First-principles data

Formula, System, Functional, Remark, Thermochemical reaction threshold ΔE(0 K) [eV]
ion-pair production in the gas phase (e + C2F5CN → CF3CFCN⁺ + F⁻ + e), parent molecule: pentafluoropropionitrile, CCSD(T)//ωB97X-D3(BJ), not checked against measurements, 11.48
dissociative electron capture by gaseous PF2Cl to give PFCl + F⁻, -, ωB97M-V//ωB97X-D3(BJ), not checked against measurements, 2.02
the gas-phase dissociative ionization e⁻ + ZrMeCl2 → ZrMeCl⁺ + Cl + 2 e⁻, -, PBE0-D3(BJ)//ωB97X-D3(BJ), not checked against measurements, 11.97
the gas-phase dissociative electron attachment e⁻ + MnCpF → MnF + Cp⁻, -, PBE0-D3(BJ)//ωB97X-D3(BJ), not checked against measurements, 1.45
gas-phase dissociative ionization e⁻ + CF3CHFCF3 → i-C3F7 + H⁺ + 2 e⁻, "parent molecule: 1,1,1,2,3,3,3-heptafluoropropane", PBE0-D3(BJ)//ωB97X-D3(BJ), -, 17.77
GeFCl⁺ formation from gas-phase GeFCl2 (e⁻ + GeFCl2 → GeFCl⁺ + Cl + 2e⁻), -, r2SCAN-D4//ωB97X-D3(BJ), not checked against measurements, 12.60
gas-phase dissociative ionization e⁻ + SnH(OMe) → SnH⁺ + OCH3 + 2 e⁻, -, PBE0-D3(BJ)//ωB97X-D3(BJ), not checked against measurements, 10.46
ion-pair production in the gas phase (e + AlHBr2 → AlHBr⁺ + Br⁻ + e), -, PBE0-D3(BJ)//ωB97X-D3(BJ), not checked against measurements, 8.37
ion-pair production in the gas phase (e + HfH3Cl → HfH2Cl⁺ + H⁻ + e), -, r2SCAN-D4//ωB97X-D3(BJ), not checked against measurements, 10.03
"electron-impact cleavage of gaseous [LiF]2 into the monomer cation LiF⁺, a neutral LiF monomer and 2 outgoing electrons", -, r2SCAN-D4//ωB97X-D3(BJ), not checked against measurements, 13.48
gas-phase dissociative electron attachment e⁻ + Zr(OtBu)2 → Zr(OtBu)⁻ + OtBu, -, B2GP-PLYP-D3(BJ)//ωB97X-D3(BJ), not checked against measurements; spin-contaminated, 4.93
"process e⁻ + MoCl(CO)4 → MoCl(CO)3⁻ + CO (DEA, gas phase)", -, B2GP-PLYP-D3(BJ)//ωB97X-D3(BJ), not checked against measurements, -2.61
gas-phase ion-pair formation e⁻ + SbH2(OEt) → SbH2⁻ + OEt⁺ (rearranged) + e⁻, -, PBE0-D3(BJ)//ωB97X-D3(BJ), not checked against measurements, 7.65
gas-phase dissociative ionization e⁻ + SnMe3(CF3) → SnMe2(CF3)⁺ + CH3 + 2 e⁻, -, r2SCAN-D4//ωB97X-D3(BJ), not checked against measurements, 9.90
gas-phase dissociative ionization e⁻ + Cu(acac)(CNMe) → Cu(CNMe) + acac⁺ (rearranged) + 2 e⁻, "CNMe: methyl isocyanide, acac: acetylacetonato", ωB97M-V//ωB97X-D3(BJ), not checked against measurements, 12.70
gas-phase dipolar dissociation e⁻ + ClO → O⁺ + Cl⁻ + e⁻, -, PBE0-D3(BJ)//ωB97X-D3(BJ), not checked against measurements, 13.13
the gas-phase dissociative ionization e⁻ + Ir(Me-amd)(C2H4)2 → Ir(C2H4)2⁺ + Me-amd + 2 e⁻, "Me-amd: N,N'-dimethylacetamidinato", PBE0-D3(BJ)//ωB97X-D3(BJ), not checked against measurements; a ground state's spin is unsure, 10.87
gas-phase electron-impact dissociative ionization WCl3Br + e⁻ → Br⁺ + WCl3 + 2e⁻, -, CCSD(T)//ωB97X-D3(BJ), not checked against measurements, 14.80
the gas-phase ion-pair formation e⁻ + MgHEt → MgH⁺ + C2H5⁻ + e⁻, -, ωB97M-V//ωB97X-D3(BJ), not checked against measurements, 9.57
gas-phase dissociative attachment (e + SiH3(NC4H8) → NC4H8⁻ + SiH3), ligand: pyrrolidino, PBE0-D3(BJ)//ωB97X-D3(BJ), not checked against measurements, 3.14
gas-phase ion-pair formation e⁻ + MgH(OMe) → MgH⁺ + OCH3⁻ + e⁻, -, ωB97M-V//ωB97X-D3(BJ), not checked against measurements, 9.55
the gas-phase dissociative ionization e⁻ + AsH2(OMe) → AsH(OMe)⁺ + H + 2 e⁻, -, ωB97M-V//ωB97X-D3(BJ), not checked against measurements, 10.85
the gas-phase dissociative electron attachment e⁻ + W(CO)2(NO) → W(CO)2 + NO⁻, -, PBE0-D3(BJ)//ωB97X-D3(BJ), not checked against measurements, 3.15
gas-phase dissociative ionization e⁻ + Pt(PMe3) → Pt + PMe3⁺ + 2 e⁻, -, ωB97M-V//ωB97X-D3(BJ), "not checked against measurements; unsure, as CCSD(T) disagrees; includes a large, rough spin-orbit shift; a ground state's spin is unsure", 10.67
AsO⁺ formation from gas-phase As(O)H (e⁻ + As(O)H → AsO⁺ + H + 2e⁻), -, ωB97M-V//ωB97X-D3(BJ), not checked against measurements, 10.81
gas-phase dissociative ionization e⁻ + BMe2I → BMe2 + I⁺ + 2 e⁻, -, ωB97M-V//ωB97X-D3(BJ), not checked against measurements, 14.01
gas-phase dissociative electron attachment e⁻ + AlMe(acac) → AlMe + acac⁻, acac: acetylacetonato, r2SCAN-D4//ωB97X-D3(BJ), not checked against measurements, 1.60
the gas-phase dissociative electron attachment e⁻ + TaF4(NH2) → TaF3(NH2) + F⁻, -, r2SCAN-D4//ωB97X-D3(BJ), not checked against measurements, 3.04
gas-phase ion-pair formation e⁻ + Ru(allyl)Br(CO)2 → Ru(allyl)(CO)2⁺ + Br⁻ + e⁻, -, B2GP-PLYP-D3(BJ)//ωB97X-D3(BJ), not checked against measurements, 6.72
the gas-phase dissociative ionization e⁻ + EtCpH → C7H9 (SMILES C[CH]C1=CC=CC1) + H⁺ + 2 e⁻, parent molecule: 1-ethylcyclopentadiene, B2GP-PLYP-D3(BJ)//ωB97X-D3(BJ), this method's mean absolute error is over its lab check's limit; spin-contaminated, 16.92
gas-phase electron-impact dissociative ionization SiFClBrI + e⁻ → I⁺ + SiFClBr + 2e⁻, -, PBE0-D3(BJ)//ωB97X-D3(BJ), not checked against measurements, 13.47
dissociative electron capture by gaseous LuI2 to give LuI⁻ and atomic iodine, -, CCSD(T)//ωB97X-D3(BJ), "not checked against measurements; includes a large, rough spin-orbit shift", 2.47